Simulation summary

r2SCAN shifted to the HSE06 gap run on RbRuF5 (C2/c) finished: RI (long-wavelength limit) = 1.65, ε_∞ = 2.72, real refractive index (589 nm) = 1.71, double refraction at long wavelengths = 0.110, birefringence value (Δn) at λ = 589 nm = 0.204, photon energy at which the direct absorption coefficient reaches 1 μm⁻¹ = 2.56 eV
r2SCAN+rVV10 shifted to the HSE06 gap run on AlSb2Te2BrCl4 (C2/c) finished: RI (long-wavelength limit) = 2.74, ε_∞ = 7.50, real refractive index (589 nm) = 3.23, double refraction at long wavelengths = 0.425, birefringence value (Δn) at λ = 589 nm = 1.032, photon energy at which the direct absorption coefficient reaches 1 μm⁻¹ = 1.75 eV
r2SCAN+U shifted to the HSE06 gap run on Ca2ScCrO6 (P21/c) finished: RI (long-wavelength limit) = 2.52, ε_∞ = 6.34, real refractive index (589 nm) = 3.29, double refraction at long wavelengths = 0.111, birefringence value (Δn) at λ = 589 nm = 0.387, photon energy at which the direct absorption coefficient reaches 1 μm⁻¹ = 1.80 eV
r2SCAN shifted to the HSE06 gap run on ScPuO5 (C2/c) finished: RI (long-wavelength limit) = 2.32, ε_∞ = 5.41, real refractive index (589 nm) = 2.49, double refraction at long wavelengths = 0.301, birefringence value (Δn) at λ = 589 nm = 0.339, Abbe no. = 8.6
r2SCAN shifted to the HSE06 gap + SOC run on TlI (Cmcm) finished: RI (long-wavelength limit) = 2.64, ε_∞ = 6.94, real refractive index (589 nm) = 3.02, double refraction at long wavelengths = 0.110, birefringence value (Δn) at λ = 589 nm = 0.184, photon energy at which the direct absorption coefficient reaches 1 μm⁻¹ = 2.29 eV [measured: refractive index 2.78 (at 589 nm, 298 K), electronic permittivity 7.7 (square of refractive index, labelled sodium D line)]
r2SCAN+rVV10 shifted to the HSE06 gap run on BaAg2GeTeSe3 (P1) finished: RI (long-wavelength limit) = 2.78, ε_∞ = 7.72, real refractive index (589 nm) = 3.12, double refraction at long wavelengths = 0.224, birefringence value (Δn) at λ = 589 nm = 0.367, photon energy at which the direct absorption coefficient reaches 1 μm⁻¹ = 1.82 eV
r2SCAN+U shifted to the HSE06 gap run on Pb2CoWO6 (C2/m) finished: RI (long-wavelength limit) = 2.51, ε_∞ = 6.30, real refractive index (589 nm) = 2.64, double refraction at long wavelengths = 0.045, birefringence value (Δn) at λ = 589 nm = 0.058, Abbe no. = 15
r2SCAN shifted to the HSE06 gap run on Ac3BiSn4O14 (R-3m) finished: RI (long-wavelength limit) = 2.04, ε_∞ = 4.18, real refractive index (589 nm) = 2.09, double refraction at long wavelengths = 0.024, birefringence value (Δn) at λ = 589 nm = 0.031, Abbe no. = 31
r2SCAN shifted to the HSE06 gap run on RbKZrF6 (P-31c) finished: RI (long-wavelength limit) = 1.39, ε_∞ = 1.94, real refractive index (589 nm) = 1.40, double refraction at long wavelengths = 0.016, birefringence value (Δn) at λ = 589 nm = 0.016, Abbe no. = 83
r2SCAN+rVV10 shifted to the HSE06 gap run on BaP2 (C2/m) finished: RI (long-wavelength limit) = 3.55, ε_∞ = 12.6, real refractive index (589 nm) = 2.07, double refraction at long wavelengths = 2.415, birefringence value (Δn) at λ = 589 nm = 1.125, photon energy at which the direct absorption coefficient reaches 1 μm⁻¹ = 0.58 eV
r2SCAN+U shifted to the HSE06 gap run on RbSnMoF6 (Imma) finished: RI (long-wavelength limit) = 1.67, ε_∞ = 2.77, real refractive index (589 nm) = 1.71, double refraction at long wavelengths = 0.037, birefringence value (Δn) at λ = 589 nm = 0.048, Abbe no. = 22
r2SCAN shifted to the HSE06 gap run on Na6UMo4O18 (P-1) finished: RI (long-wavelength limit) = 1.84, ε_∞ = 3.39, real refractive index (589 nm) = 1.88, double refraction at long wavelengths = 0.011, birefringence value (Δn) at λ = 589 nm = 0.014, Abbe no. = 30
r2SCAN+rVV10 shifted to the HSE06 gap run on K3NaPa2Se6 (C2/m) finished: RI (long-wavelength limit) = 2.16, ε_∞ = 4.66, real refractive index (589 nm) = 2.32, double refraction at long wavelengths = 0.142, birefringence value (Δn) at λ = 589 nm = 0.255, photon energy at which the direct absorption coefficient reaches 1 μm⁻¹ = 2.16 eV
r2SCAN shifted to the HSE06 gap run on Na2LiBe2F7 (P-421m) finished: RI (long-wavelength limit) = 1.32, ε_∞ = 1.75, real refractive index (589 nm) = 1.32, double refraction at long wavelengths = 0.001, birefringence value (Δn) at λ = 589 nm = 0.001, Abbe no. = 130
r2SCAN+rVV10 shifted to the HSE06 gap run on cubic Rb2TeBr6 finished: RI (long-wavelength limit) = 2.20, ε_∞ = 4.83, real refractive index (589 nm) = 2.42, photon energy at which the direct absorption coefficient reaches 1 μm⁻¹ = 2.76 eV, theoretical absorption edge offset above E_g = 0.34 eV, photon energy at which the direct absorption coefficient reaches 10 μm⁻¹ = 2.88 eV
r2SCAN+U shifted to the HSE06 gap run on FeVO4 (Imma) finished: RI (long-wavelength limit) = 2.48, ε_∞ = 6.15, real refractive index (589 nm) = 2.65, double refraction at long wavelengths = 0.344, birefringence value (Δn) at λ = 589 nm = 0.446, Abbe no. = 10